chalcopyrite AgGaS$_2$ (I$\bar{4}$2d, #122), temperature: 300 by hybrid DFT (HSE06) -> lattice thermal conductivity (LTC) along the highest-LTC direction, HSE06-BTE, 300 K 1.54 W m⁻¹ K⁻¹, HSE06-BTE average κ$_{lat}$ at room temperature with no isotope scattering 1.49 W m⁻¹ K⁻¹, relative contribution of four-phonon processes to the scattering of heat-carrying modes at room temperature, from the Boltzmann transport equation with HSE06 28.0 %, thermal-conductivity-weighted median phonon mean free path at room temperature from HSE06 BTE calculations 47.3 nm, HSE06 lattice thermal conductivity in the a direction at room temperature from the phonon BTE 1.54 W m⁻¹ K⁻¹, HSE06-BTE κ$_l$ ∥ b at room temperature 1.54 W m⁻¹ K⁻¹; vs measured: thermal conductivity 1.5 W/(m K) (in the basal plane, 293 K)
AgV2O6 (P-1), temperature: 300 by hybrid DFT (HSE06) (remark: without scattering by spins) -> lattice thermal conductivity (LTC) along the highest-LTC direction, HSE06-BTE, 300 K 5.93 W m⁻¹ K⁻¹, HSE06-BTE average κ$_{lat}$ at room temperature with no isotope scattering 3.89 W m⁻¹ K⁻¹, HSE06 lattice thermal conductivity in the a direction at room temperature from the phonon BTE 5.69 W m⁻¹ K⁻¹, HSE06-BTE κ$_l$ ∥ b at room temperature 3.55 W m⁻¹ K⁻¹, c-axis lattice thermal conductivity at room temperature from the Boltzmann transport equation with HSE06 3.18 W m⁻¹ K⁻¹
rhombohedral ordered Mg$_{0.8}$Hg$_{0.2}$Se (R3m, #160) by hybrid DFT (HSE06) -> lattice thermal conductivity (LTC) along the highest-LTC direction, HSE06-BTE, 300 K 6.48 W m⁻¹ K⁻¹
orthorhombic ZnSnAsP (I2$_1$2$_1$2$_1$, #24) by hybrid DFT (HSE06) -> lattice thermal conductivity (LTC) along the highest-LTC direction, HSE06-BTE, 300 K 23.41 W m⁻¹ K⁻¹